Simulation summary

We ran HISS on chlorine substituting for oxygen in amorphous InGaZnO4 with a low density of 4.75 g/cm³ (at an O site originally bonded to Ga at 1.82 Å, In at 2.06 Å, In at 2.11 Å) (remark: a learned potential made the glass; not checked against measurements; one site in one model; a lower form of another sort isn't counted) and found that its energy of the oxygen vacancy filling reaction with half a molecule of Cl2 (defect charge 0 unfilled and +1 filled, Fermi level at the conduction band minimum, negative if favoured) is -1.30 eV and its energy of the oxygen vacancy filling reaction with half a molecule of Cl2 (defect charge +2 unfilled and +1 filled, Fermi level at the conduction band minimum, negative if favoured) is -2.14 eV.